HSE06 on r2SCAN+rVV10 geometries gives an unsupported 6-cation-layer (100) slab cleaved from ferroelectric o-HfO₂ (Pca21) (bulk P along [001], NH₃ surface density of 1 per 25 Å² on each of the two faces) (remark: this method missed its lab check; sensitive to the arrangement of H; the k-mesh can miss a band edge) an ionisation energy (from the bulk band edge, face with the higher vacuum level) of 7.47 eV and an ionisation energy (from the bulk band edge, face with the lower vacuum level) of 6.24 eV.